{"formula": "CoScO3", "sg": "Pnma", "xc": "r²SCAN+U", "shear modulus [GPa]": 120, "elastic modulus [GPa]": 308}
{"formula": "ZrCl", "sg": "P-3m1", "xc": "DFT (LDA)", "magnetic moment [μB/atom]": 0.00}
{"formula": "La3Au3As4", "sg": "C2/m", "xc": "r²SCAN+rVV10", "mass density [g/cm³]": 8.55, "formation energy ΔEcp relative to the most competing phases [meV/atom]": 25, "cohesive energy [eV per atom]": 4.72, "N(EF) [per eV per atom]": 0.14}
{"formula": "Sb2SeS2", "sg": "Pnma", "xc": "DFT-r2SCAN", "optical dielectric constant calculated with r2SCAN": 12.03}